{"compound": "monoclinic zirconium(IV) oxide", "space_group": "P21/c, #14", "system": "Ta_Zr-H_i associate, C1 geometry, q = -1", "method": "RPBE at r2SCAN's lattice", "bond length H-Ta (at the defect) [Å]": 1.804}